{"formula": "Ga3NAs2", "sg": "#20", "case": "v_As^× center (site 2 of 2), 24-atom simulation cell, with respect to the elemental phases", "xc": "r2SCAN meta-GGA", "formation energy E_f [eV]": 2.70}
{"formula": "InCu2Ce", "sg": "#225", "case": "v_In^× center, 32-atom simulation cell, with respect to the elemental phases", "xc": "r2SCAN meta-GGA", "remark": "doubtful: it includes the strain energy of another functional's geometry", "formation energy E_f [eV]": 2.14}
{"formula": "ScGe2TaO8", "sg": "#82", "case": "v_O^× center (site 2 of 2), 24-atom simulation cell, with respect to the elemental phases", "xc": "r2SCAN+D3(BJ)-ATM", "formation energy E_f [eV]": 4.12}
{"formula": "TlCsBr2", "sg": "#166", "case": "Tl_i^× center, 28-atom simulation cell, with respect to the elemental phases", "xc": "r2SCAN meta-GGA", "formation energy E_f [eV]": 1.50}
{"formula": "Sc6YLa", "sg": "#187", "case": "Y_i^× center, 24-atom simulation cell, with respect to the elemental phases", "xc": "GGA-PBEsol", "formation energy E_f [eV]": 1.53}
{"formula": "GaNiRuMg", "sg": "#216", "case": "Ni_Ga^× center, 32-atom simulation cell, with respect to the elemental phases", "xc": "DFT-LDA", "remark": "doubtful: it includes the strain energy of another functional's geometry", "formation energy E_f [eV]": 2.02}
{"formula": "ZnCd2S2Se", "sg": "#156", "case": "v_Se^× center, 24-atom simulation cell, with respect to the elemental phases", "xc": "SevenNet-l3i5 (machine-learned potential)", "formation energy E_f [eV]": 2.30}
{"formula": "Pb4S2SeTe", "sg": "Pm", "case": "neutral S-on-Se antisite, 32-atom cell, from the pure elements", "xc": "rVV10", "formation energy E_f [eV]": -0.16}
{"formula": "ScRhGaAl4", "sg": "P4/mmm", "case": "neutral Ga interstitial, 28-atom cell, from the pure elements", "xc": "PET-OMAD-S (machine-learned potential)", "remark": "doubtful: a label or description may not fit the structure that was computed", "formation energy E_f [eV]": 1.33}
{"formula": "CrTi3CN3", "sg": "#160", "case": "v_N^× center (site 2 of 3), 32-atom simulation cell, with respect to the elemental phases", "xc": "MACE-MPA-0 (machine-learned potential)", "formation energy E_f [eV]": 2.03}
{"formula": "ordered Hf0.2Zr0.8C", "sg": "#139", "case": "Zr_Hf^× center, 50-atom simulation cell, with respect to the elemental phases", "xc": "HSE06 hybrid DFT", "remark": "doubtful: it includes the strain energy of another functional's geometry", "formation energy E_f [eV]": 0.10}
{"formula": "CuInSn2", "sg": "P4/mmm", "case": "neutral In vacancy, 32-atom cell, from the pure elements", "xc": "GGA-PBEsol", "formation energy E_f [eV]": 0.35}
{"formula": "Pt3Cu", "sg": "Cmmm", "case": "neutral Cu-on-Pt antisite (next to 2 Cu and 10 Pt), 32-atom cell, Pt-rich", "xc": "OFR2", "remark": "doubtful: it includes the strain energy of another functional's geometry", "formation energy E_f [eV]": 0.63}
{"formula": "In3AlAs2Sb2", "sg": "P1", "case": "neutral Al vacancy, 32-atom cell, from the pure elements", "xc": "r2SCAN meta-GGA", "formation energy E_f [eV]": 3.36}
{"formula": "α-quartz silicon(IV) oxide", "sg": "#152", "case": "Cu_i^× center, O-rich case, periodic cell with 27 atoms", "xc": "GGA-PBEsol", "formation energy E_f [eV]": 4.46}
{"formula": "Al4Ga2PdY", "sg": "#123", "case": "Y_i^× center, 32-atom simulation cell, with respect to the elemental phases", "xc": "HSE06 hybrid DFT", "remark": "doubtful: it includes the strain energy of another functional's geometry", "formation energy E_f [eV]": 2.71}
{"formula": "In3Pt2Y2", "sg": "#12", "case": "In_Pt^× center, 28-atom simulation cell, with respect to the elemental phases", "xc": "GGA-PBEsol", "formation energy E_f [eV]": 1.81}
{"formula": "ZnBeTe2", "sg": "#115", "case": "H_i^× center, 32-atom simulation cell, with respect to the elemental phases", "xc": "MS-B86bl", "remark": "doubtful: it includes the strain energy of another functional's geometry", "formation energy E_f [eV]": 1.90}
{"formula": "In9Ir2Sr", "sg": "#191", "case": "In_Ir^× center, 36-atom simulation cell, with respect to the elemental phases", "xc": "N12", "remark": "doubtful: it includes the strain energy of another functional's geometry", "formation energy E_f [eV]": 1.99}
{"formula": "Ga5RhSc", "sg": "#123", "case": "v_Rh^× center, 28-atom simulation cell, with respect to the elemental phases", "xc": "r2SCAN meta-GGA", "formation energy E_f [eV]": 2.38}
{"formula": "Bi2LaLi2Na", "sg": "#12", "case": "v_Na^× center, 24-atom simulation cell, with respect to the elemental phases", "xc": "HSE06 hybrid DFT", "remark": "doubtful: it includes the strain energy of another functional's geometry", "formation energy E_f [eV]": 1.18}
{"formula": "ordered Mg0.25Zn0.75S0.25Se0.75", "sg": "#8", "case": "Mg_Zn^× center (site 1 of 3), 32-atom simulation cell, with respect to the elemental phases", "xc": "optB88-vdW", "remark": "doubtful: it includes the strain energy of another functional's geometry", "formation energy E_f [eV]": -1.24}
{"formula": "K4HClBr2", "sg": "#10", "case": "Cu_i^× center, 32-atom simulation cell, with respect to the elemental phases", "xc": "r2SCAN meta-GGA", "formation energy E_f [eV]": 2.17}
{"formula": "potassium germanium fluoride", "sg": "#164", "case": "O_i^× center, 27-atom simulation cell, with respect to the elemental phases", "xc": "DFT-LDA", "remark": "doubtful: it includes the strain energy of another functional's geometry", "formation energy E_f [eV]": 2.10}